Simulation summary

Crystal & Space group & System & Method & Result \\
\hline
NdNbO4 & C2/c & (010) surface & r2SCAN & adsorption energy of H2O at a cation site -1.04 eV; adsorption energy of NH3 at a cation site -0.97 eV; E_ads(H2O) − E_ads(NH3) on a metal or metalloid ion -0.06 eV \\
thortveitite-type dimanganese diphosphate & - & (110) face & r²SCAN+U & adsorption energy of H2O at a cation site -0.91 eV; adsorption energy of CO at a cation site -0.39 eV; E_ads(CO) − E_ads(H2O) on a metal or metalloid ion 0.52 eV \\